Relaxed structures from a DFT study of the aqueous cleavage of the Ga-O bond of GaF2(H2O)-OGa(OH)2(H2O) (a cluster model of Ga2O3) by HF; 3 further explicit waters

They can include metastable forms and fragments. Learned potentials proposed many of the starting structures.

An intermediate (3 F, 2 Ga, 13 H and 8 O atoms, singlet), relaxed in B3LYP-D4 in a continuum of water:
26
pbc="F F F"
O -0.297 0.794 1.982
Ga -0.004 1.048 -1.392
O -0.027 1.301 -3.212
O 2.064 0.897 -1.478
O -0.131 -0.677 -0.564
Ga -0.742 -1.079 1.298
O 2.946 -0.058 0.798
F 1.033 -1.657 1.656
F -2.482 -0.477 0.764
F -1.355 -1.615 2.973
O -1.2 -3.002 0.589
O 0.096 2.345 -0.048
O -2.095 1.065 -1.235
H -0.132 1.481 1.245
H -0.936 1.328 -3.543
H 2.456 0.506 -0.633
H 2.393 0.359 -2.215
H 2.259 -0.686 1.14
H 3.767 -0.569 0.75
H -2.37 0.506 -0.45
H -1.838 -3.464 1.159
H -1.587 -3.009 -0.302
H -1.003 1.156 2.542
H 0.976 2.75 -0.003
H -2.463 1.952 -1.089
H 0.671 -1.195 -0.735

The products' complex (3 F, 2 Ga, 13 H and 8 O atoms, singlet), relaxed in B3LYP-D4 in a continuum of water:
26
pbc="F F F"
O -1.621 -1.656 3.164
Ga -0.577 -1.106 1.745
O 0.82 0.116 1.97
O -0.75 -1.81 0.02
O -1.845 0.424 1.175
Ga 0.5 1.533 -1.773
O 0.766 -2.703 2.34
F 2.159 1.515 -2.634
F -1.283 1.282 -1.15
F 0.292 3.39 -1.877
O 1.295 1.739 0.07
O -0.353 1.257 -3.684
O 0.686 -0.485 -1.645
H -2.459 -1.172 3.183
H 0.192 1.63 -4.397
H -0.464 -2.734 -0.021
H -1.627 0.792 0.265
H 0.311 -3.542 2.526
H 1.637 -0.295 2.288
H 0.115 -1.01 -0.974
H 1.132 2.624 0.432
H 1.091 1.064 0.824
H -1.233 1.658 -3.786
H 1.45 -2.918 1.684
H 1.604 -0.774 -1.53
H -1.84 1.18 1.784

The reactants' complex (3 F, 2 Ga, 13 H and 8 O atoms, singlet), relaxed in B3LYP-D4 in a continuum of water:
26
pbc="F F F"
O -1.666 1.711 -2.559
Ga -0.281 1.005 -1.61
O 1.407 1.112 -2.318
O -0.107 1.883 0.079
O -0.641 -0.828 -1.153
Ga -0.624 -1.697 0.559
O 1.236 -2.339 0.059
F -2.295 -0.965 1.019
F -1.168 -3.424 0.72
F 1.693 0.964 1.565
O 0.168 -0.854 2.127
O 2.805 -0.354 -0.46
O -2.289 1.639 1.454
H -2.504 1.275 -2.34
H 1.439 0.86 -3.254
H -0.96 1.86 0.633
H 0.654 1.558 0.677
H 1.668 -2.899 0.726
H 2.539 0.195 0.317
H -3.05 2.066 1.031
H -0.504 -0.476 2.72
H 0.857 -0.09 1.926
H 1.891 -1.585 -0.168
H 2.405 0.125 -1.228
H -2.413 0.668 1.31
H -0.26 -1.411 -1.832

The reactants' complex (3 F, 2 Ga, 13 H and 8 O atoms, singlet), relaxed in B3LYP-D4 in a continuum of water:
26
pbc="F F F"
O -1.543 -2.836 -1.435
Ga -0.383 -1.691 -0.595
O 0.494 -1.201 -2.464
O 1.329 -2.08 0.042
O -0.768 0.184 -0.442
Ga 0.607 1.553 -0.028
O 1.644 0.264 1.161
F 1.577 0.996 -1.555
F 1.693 3.003 0.363
F -0.278 -0.137 2.873
O -0.563 2.862 -1.148
O -0.583 1.996 1.592
O -1.185 -1.904 1.303
H -2.194 -3.196 -0.816
H -0.16 -1.024 -3.161
H 1.944 -2.268 -0.682
H 1.703 -0.644 0.721
H 1.071 0.081 1.957
H -0.261 2.762 2.095
H -0.83 -1.223 1.971
H -0.071 3.621 -1.506
H -1.014 2.451 -1.905
H -0.565 1.198 2.222
H 0.965 -0.34 -2.301
H -1.041 -2.781 1.694
H -1.589 0.352 0.045
